Computed values

Pt8Na(0001) surface (space group P-3m1); DFT-r2SCAN; workfunction: 3.9 eV
ZrTa2B4As2 (space group Immm); DFT-r2SCAN; E_form: -0.6 eV/atom
Nb5VGe5 (space group I222); DFT-r2SCAN; E_form: -0.5 eV/atom
In13Cd2Ag3Ni6 (space group Amm2); DFT-r2SCAN; total magnetic moment per atom: 0.0 Bohr magnetons per atom
MoCuCa2O6 (space group P-1); r2SCAN+U; E_form: -2.4 eV/atom
Fe3MnSiTe2Cl2 (space group P3m1); DFT-r2SCAN; crystallographic density Dx: 4.84 g/cc; cohesive energy: 3.84 eV/atom; D(EF): 0.263 per eV per atom
CrAlZnS4 (space group P3m1); DFT-r2SCAN; theoretical Eg: 0.2 eV
Ti2CoAl3 (space group R-3m); DFT-r2SCAN; maximum atomic magnetic moment μ_max: 0.83 Bohr magnetons; saturation magnetisation μ_0M_s: 0.36 T; magnitude of the spin polarisation P at the Fermi energy: 13 %; energy advantage of parallel spin alignment over the best alternative arrangement: 10 meV per magnetic atom
LuBa2BO2N2 (space group P4/mmm); DFT-r2SCAN; total magnetic moment per atom: 0.0 Bohr magnetons per atom
SnRu2Te(101) surface (space group Pmn2_1); the study of a molecule's splitting in DFT (r2SCAN, on a path from the gas that only a learned potential relaxed) (remark: on the Te side of (101)); r2SCAN E_act for surface dissociation of H2 (gas-phase initial state): 0 eV
Cr4UC4 (space group I4/m); DFT-PBEsol; crystallographic density Dx: 8.94 g/cc; E_compound − E_competing phases: 7 meV per atom; D(EF): 0.91 per eV per atom
Zr6Bi2O15 (space group Pc); DFT-HSE06; theoretical lowest direct bandgap: 3.55 eV
Mg3Ni4ScTi8O24 (space group R3), neutral O vacancy, O-rich; DFT-r2SCAN; energy of formation: 5.7 eV
RbF·H2O (space group Cm); r2SCAN+rVV10; bulk modulus K: 25 GPa
UTe15O48 (space group R-3); DFT-r2SCAN; clamped-ion permittivity ε∞ computed with the r2SCAN functional: 4.51
Bi2Mg2Ba (space group P-3m1); DFT-HSE06; theoretical lowest direct bandgap: 1.12 eV; theoretical band-gap energy (incl. SOC): 0.48 eV
K2Ni(CN)4 (space group P21/c); r2SCANh; theoretical lowest direct bandgap: 4.36 eV; crystallographic density Dx: 1.87 g/cc; E_compound − E_competing phases: 88 meV per atom; vs measured: density = 1.875 g/cm³
In4CdAs4Te(0001) surface (space group P-3m1); r2SCAN+rVV10; workfunction: 6.2 eV
BiNa2SbSe4 (space group P2/m); DFT-HSE06; theoretical lowest direct bandgap: 1.55 eV
MgCdSe2 (space group P-4m2); DFT-r2SCAN; crystallographic density Dx: 4.46 g/cc; E_compound − E_competing phases: 4 meV per atom; cohesive energy: 3.08 eV/atom
TiBi2O5 (space group Cmc2_1), In substituting for Ti; the study of a defect in HSE06 (with r2SCAN's lattice and size correction); HSE06 donor ionization energy: 3.41 eV; acceptor transition level of the defect above the valence band maximum (HSE06): 0.51 eV; HSE06 depth of the defect's deepest level from the nearer band edge: 0.51 eV
InCsO2 (space group I-42d); DFT-r2SCAN; bulk modulus K: 49 GPa
Ti12Zr3Pb16TeO48 (space group I4mm); r2SCANh; mean atomic volume: 14 Å³/atom
AlGeTe (space group P-3m1); r2SCAN+rVV10; E_form: -0.3 eV/atom
NbOI3(10-1) surface (space group C2); r2SCAN+rVV10; surface energy: 0.2 J/m2
As4S29 (space group P1); r2SCAN+rVV10; E_form: 0.0 eV/atom
Mg12Pt9Zn4 (space group R-3m); DFT-r2SCAN; total magnetic moment per atom: 0.0 Bohr magnetons per atom
TiBiNaO4 (space group P2_1/c); r2SCANh; theoretical Eg: 3.9 eV
Be4ZrN4 (space group C2/c); a search for surface states (r2SCAN); theoretical energy range of the band gap covered by surface states: 0.00 eV; theoretical energy by which filled surface states extend into the bandgap: 0.00 eV; theoretical band gap narrowing due to unoccupied surface states: 0.00 eV
Cu3La3Sb4 (space group I-43d); DFT-r2SCAN; mean atomic volume: 24 Å³/atom
Ga3NiCa (space group I4mm); DFT-r2SCAN; mean atomic volume: 18 Å³/atom
SnHf10O21 (space group P-1); DFT-r2SCAN; E_form: -3.6 eV/atom